[PBEsol] intermetallic TiMoCo (Ima2): lowest optical phonon at the zone centre (negative if imaginary) = 135.8 cm⁻¹
[PET-OMat-S+D3(BJ) (machine-learned potential)] ordered Cd0.5Hg0.5S0.5Te0.5 (R3m): volume = 30.2 Å³ per atom
[r²SCAN] intermetallic RuCo3Ni2 (Pmmm), (110) slab, d_slab = 8.1 Å: magnetic moment = 1.40 μB per atom
[PBEsol] Pb7SbS8 (Cm), dopants far apart (remark: doubtful): interaction energy of the pair (negative for attraction) = -0.015 eV
[rigid-ion Morse (force field)] ZnO (F-43m), (110) surface, 6.4 Å film: surface energy = 1.29 J/m²
[PBEsol] ordered Ge0.25Si0.75O2 (P2/m), Al substitutional on Si (AlSi) (site 1 of 2), 1-in-12 replacement: lattice constant a = 4.263 Å, lattice constant b = 2.743 Å, lattice constant c = 8.534 Å, mean distance from the doped site to its 6 nearest neighbours = 1.875 Å, change in volume per atom = 0.890 %
[optB88-vdW] ZrSiC2 (P6_3mc), (11-20) slab, d_slab = 6.6 Å (remark: doubtful: it includes the strain energy of another functional's geometry): surface energy = 1.50 J/m²
[PBEsol] Ru2Rh3Co3 (P3m1), Zn substituting for Rh (site 1 of 3), 16.7% Zn: lattice constant a = 2.633 Å, lattice constant c = 16.60 Å, mean distance from the doped site to its 12 nearest neighbours = 2.587 Å, change in volume per atom = -0.491 %
[rev-vdW-DF2] YInSc2Al2N6 (C2): hole mass (harmonic mean over directions) = 0.450 m_e
[PBE] CoAgCu (P21/m), (010) surface, 4.0 Å film: magnetic moment = 0.61 μB per atom
[MACE-MPA-0 (machine-learned potential)] intermetallic MnFe2Ni9 (P-3m1), (0001) slab, d_slab = 12.1 Å: surface energy = 2.52 J/m²
[r²SCAN] ordered Sn0.25Ge0.25Si0.5O2 (P1): formation energy = -2.32 eV per atom
[LAK] intermetallic Al3Sn (I4/mmm), neutral Al-site vacancy (VAl) (site 2 of 2), supercell size: 32 atoms (remark: doubtful): density of states within about 0.4 eV of the Fermi level = 0.451 states/eV per atom
[PBEsol] yttrium scandium tantalum oxide (YScTa2O8) (P2): static dielectric constant = 23.4
[PBEsol] In3Al2PAs4 (R3m), (11-20) surface, 6.3 Å film: calculated band gap = 0.51 eV
[LDA] gallium aluminum nitride (GaAl5N6), slab cut parallel to the (10-10) plane, film thickness ca. 9 Å, Miller–Bravais indices {11-20} in the underlying hexagonal lattice: ionization energy = 6.13 eV
[r²SCAN+rVV10] titanium chromium carbide (TiCrC2) (R-3m), neutral Ti antisite on the Cr site (TiCr), 28-atom supercell, referenced to the pure elements: formation energy = -2.19 eV
[GLLB-SC] ordered Hf0.25Zr0.25Ti0.5O2 (Imm2): hole mass (harmonic mean over directions) = 2.018 m_e
[LDA] AlVSe2Te2 (Pm), sheet, 1 layer (remark: doubtful): work function = 5.36 eV
[LDA] TiNiSi4 (R-3m): density of states within about 0.2 eV of the Fermi level = 0.364 states/eV per atom
[PBE+D3(BJ)] Ga4Sb3Bi (P-4m2), Zn substitutional on Ga (ZnGa) (next to 2 Bi and 2 Sb), 1-in-16 replacement (remark: doubtful: it includes the strain energy of another functional's geometry): substitution energy = 0.28 eV
[WC] gallium aluminum oxide (GaAlO3) (R-3), (0001) slab, d_slab = 8.9 Å (remark: doubtful: it includes the strain energy of another functional's geometry): surface energy = 1.17 J/m²
[PBE] Ti (P6/mmm), (11-20) surface, 11.3 Å film (remark: doubtful: it includes the strain energy of another functional's geometry): surface energy = 2.07 J/m²; vs lab value: Ti (P63/mmc): mean surface energy 1.7 J/m²
[PBEsol] Ta2V2C3N (Fmm2): formation energy = -0.44 eV per atom
[LDA] ordered Sn0.25Si1.25Ge0.5C (P3m1): density of states within about 0.4 eV of the Fermi level = 0.147 states/eV per atom
[PBEsol] B20 MnSi (P213), (001) surface, 6.7 Å film: magnetic moment = 0.85 μB per atom
[PBE] thiospinel Co3S4: lattice constant a = 9.292 Å; vs lab value: a = 9.401 Å (linnaeite, spinel type, 298 K, X-ray diffraction)
[PBE+D3(BJ)] BiSb3Se2Te4 (Cm), neutral Sb-site vacancy (VSb) (site 3 of 3), 30-atom supercell, referenced to the pure elements: formation energy = 2.18 eV
[PET-OMAD-S+D3(BJ) (machine-learned potential)] ordered InP0.8Sb0.2 (R3m), (11-20) slab, d_slab = 6.4 Å: surface energy = 0.87 J/m²
[AM05] CSi3 (P3m1), neutral Si-site vacancy (VSi) (next to 1 C), supercell size: 36 atoms: density of states within about 0.4 eV of the Fermi level = 0.140 states/eV per atom
[PBEsol] AlBN2 (P3m1), neutral O interstitial, under -1.6% of biaxial strain in the (0001) plane, 36-atom cell: largest shift of a host atom = 0.613 Å
[LDA] MnSn2 (I4/mcm), Mo substituting for Mn, 12.5% Mo: density of states within about 0.4 eV of the Fermi level = 0.659 states/eV per atom, spin polarisation near the Fermi level = -16.68 %, net spin moment of the cell = 17.63 μB, largest spin moment on one atom = 3.134 μB